DFT results

cleavage of adsorbed SiBr<sub>2</sub>Cl into adsorbed SiBr<sub>2</sub> and one Cl adatom on the Si-terminated (021) face of TiSi<sub>2</sub> in the C49 structure (lattice constants ordered a < c < b) by rev-vdW-DF2 (remark: not checked against measurements) → reaction energy relative to isolated adsorbed species, without coadsorbate interactions -0.66 eV
CoI<sub>2</sub>* dissociation to CoI* + I* on the CoAl(110) surface exposing both Al and Co by RPBE//rev-vdW-DF2 (remark: this method puts whole depositions too far uphill; the program warned about an electronic state) → reaction energy relative to isolated adsorbed species, without coadsorbate interactions -0.21 eV
*Rh(CH<sub>2</sub>CHCH<sub>2</sub>)(CO)<sub>2</sub> + *H → *Rh(CO)<sub>2</sub> + *CH<sub>3</sub>CHCH<sub>2</sub> on the mixed Al/Rh-terminated RhAl(110) surface by RPBE//rev-vdW-DF2 (remark: this method puts whole depositions too far uphill) → reaction energy relative to isolated adsorbed species, without coadsorbate interactions -0.22 eV
AlN(0001), with NH2 on three in four of the top Al atoms and NH3 on the rest, carrying the product of Ru(tmm)(CO)3 → Ru(tmm)(CO)2* + CO, reaction Ru(tmm)(CO)2* + H2 → RuH(CO)2(tmm·H)* (and then RuC6H8O2 leaves to the gas), A = 1.00 nm² per cell by ωB97M-V//r2SCAN+rVV10 (remark: not checked against measurements; the polar slab has an unscreened field; the precursor's own reaction is doubtful) → ΔE<sub>r</sub> for forming the adsorbed products from the non-interacting reactants, with the surface annealed -0.65 eV, overall energy change from isolated reactants to isolated products (with annealing of the surface) -0.04 eV, E<sub>des</sub> of the gaseous product 0.60 eV
the reaction star-C4* → CCC* + C* on Mo(321), star-C4: three bare carbon atoms around a fourth by optB88-vdW//rev-vdW-DF2 (remark: not checked against measurements) → reaction energy relative to isolated adsorbed species, without coadsorbate interactions -1.23 eV
a-SiCN:H (39 at.% H, Si<sub>36</sub>N<sub>22</sub>C<sub>28</sub>H<sub>54</sub>), reaction Si-C + HF → Si-F + H-C of one molecule with one Si-C bond, one typical scissile bond of 1.85 Å, first coordination shell of the attacked Si: 1 H, 1 N, 2 C, of the leaving C: 1 H, 3 Si at 106°, 110° and 116° from the bond by r2SCAN on r2SCAN+rVV10 geometries (remark: the same calculation in r2SCAN+rVV10 missed its lab check on reaction energies; the glass is a bond-switching model) → reaction energy ΔE referenced to the isolated molecule and the bare glass, negative if favorable 0.27 eV
(2×1) Si(100) with H on every dimer atom, one each, etch step (*O)2(*SiH)SiH + H(g) → (*O)2SiH2 + *SiH• (H• breaking the Si-Si dimer bond; O inserted in two of its back bonds), surface area of 1.18 nm² per cell by HSE06-D3(BJ)//r2SCAN+rVV10 (remark: not checked against measurements) → E(product) − E(separated reactants) -1.41 eV
CHC* dissociation to C2* + H* on the IrAl(110) surface exposing both Al and Ir by RPBE//rev-vdW-DF2 (remark: not checked against measurements) → reaction energy relative to isolated adsorbed species, without coadsorbate interactions 0.08 eV
OH-terminated amorphous SiO<sub>2</sub> (4.1 OH nm⁻²), reaction O-H* + Hf(OiPr)4 → O-Hf(OiPr)3* + iPrOH (Hf(OiPr)4 = tetraisopropoxohafnium) at a full inhibitor layer of acetic acid (bound by AcOH + OH* → C2H3O2* + H2O; 3.4 per nm²), less one molecule per cell,, A = 1.45 nm² per cell by r2SCAN+rVV10 (remark: not checked against measurements; one patch of a glass that a learned potential made; the slab has a lower form) → reaction energy to the adsorbed products, relative to the separated reactants -1.80 eV
dissociation of adsorbed SiF<sub>2</sub>I<sub>2</sub> into adsorbed SiF<sub>2</sub>I and an adsorbed I atom on Si-terminated IrSi(011) (axes b < a < c) by RPBE//rev-vdW-DF2 (remark: not checked against measurements) → reaction energy relative to isolated adsorbed species, without coadsorbate interactions -1.81 eV
the reaction cyclo[C(CH)CCHCHCH]* → cyclo[CCCHCHCH]* + CH* on Al/Sc-terminated Al3Sc(111) by rev-vdW-DF2 (remark: not checked against measurements) → reaction energy relative to isolated adsorbed species, without coadsorbate interactions 0.12 eV
the reaction AlHI* → AlH* + I* on Al-terminated θ-CuAl2(001) by optB88-vdW//rev-vdW-DF2 (remark: this method puts whole depositions too far uphill) → reaction energy relative to isolated adsorbed species, without coadsorbate interactions -0.03 eV
W(110) with 0.9×10¹⁴ F/cm² on its terrace, etch step *W + *F → WF(g) (the W is an adatom, and takes F from the terrace), surface area of 1.13 nm² per cell by r2SCAN+rVV10 (remark: not checked against measurements; a structure isn't fully relaxed) → energy of reaction to the adsorbed products, desorption energy not included 0.09 eV
RhF<sub>4</sub>* → RhF<sub>3</sub>* + F* on Rh(111) by r2SCAN+rVV10//rev-vdW-DF2 (remark: this method puts whole depositions too far uphill; the slab's lower magnetic state isn't used) → reaction energy relative to isolated adsorbed species, without coadsorbate interactions 0.33 eV
reaction CH2C* → CH2* + C* on Si-terminated TiSi(210) (axes b < c < a) by rev-vdW-DF2 (remark: not checked against measurements; the surface itself rearranges) → reaction energy relative to isolated adsorbed species, without coadsorbate interactions 0.58 eV
cyclo[C(CHCH<sub>2</sub>)CHCHCHCH]_ad + O_ad → cyclo[C(CHCH)CHCHCHCH]_ad + OH_ad on the (111) surface of Ir by r2SCAN+rVV10//rev-vdW-DF2 (remark: not checked against measurements) → reaction energy relative to isolated adsorbed species, without coadsorbate interactions 0.24 eV
reaction Ni(dmap)* → Ni(CH3N(CH3)CH2C(CH3)O)* + H* on Si-terminated NiSi2(111), dmap: 1-dimethylamino-2-propoxide by r2SCAN+rVV10//rev-vdW-DF2 (remark: this method puts whole depositions too far uphill) → reaction energy relative to isolated adsorbed species, without coadsorbate interactions 0.72 eV
OH-terminated amorphous HfO<sub>2</sub> (6.7 OH nm⁻²), reaction O-H* + MoOF4 → O-MoF4(OH)*, A = 1.19 nm² per cell by r2SCAN+rVV10 (remark: not checked against measurements; one patch of a glass that a learned potential made; other bonds change too) → reaction energy to the adsorbed products, relative to the separated reactants -1.17 eV
CH<sub>3</sub>NHCH<sub>2</sub>CH* dissociation to CH<sub>3</sub>NCH<sub>2</sub>CH* + H* on the NiSi(111) surface exposing both Ni and Si by r2SCAN+rVV10//rev-vdW-DF2 (remark: not checked against measurements) → reaction energy relative to isolated adsorbed species, without coadsorbate interactions -0.49 eV
the reaction COOH* → CO2* + H* on Mo/Si-terminated tetragonal MoSi2(110) by optB88-vdW//rev-vdW-DF2 (remark: not checked against measurements) → reaction energy relative to isolated adsorbed species, without coadsorbate interactions -0.32 eV
BH<sub>3</sub>* → BH<sub>2</sub>* + H* on Ru(0001) by r2SCAN+rVV10//rev-vdW-DF2 (remark: not checked against measurements) → reaction energy relative to isolated adsorbed species, without coadsorbate interactions 0.05 eV
reaction Ru(acac)(CO)* → Ru(CO)* + acac* on Ru/Si-terminated CsCl-type RuSi(110), acac: acetylacetonate by rev-vdW-DF2 (remark: this method puts whole depositions too far uphill) → reaction energy relative to isolated adsorbed species, without coadsorbate interactions 0.95 eV
reaction Hf(N(CH3)2)3(NH2)* → Hf(N(CH3)2)3* + NH2* on Hf/N-terminated HfN(100) by optB88-vdW//rev-vdW-DF2 (remark: this method puts whole depositions too far uphill; the program warned about an electronic state) → reaction energy relative to isolated adsorbed species, without coadsorbate interactions 0.83 eV
the reaction CH3NCH* → CH2NCH* + H* on N-terminated ε-TaN(10-11) by RPBE//rev-vdW-DF2 (remark: not checked against measurements) → reaction energy relative to isolated adsorbed species, without coadsorbate interactions -0.30 eV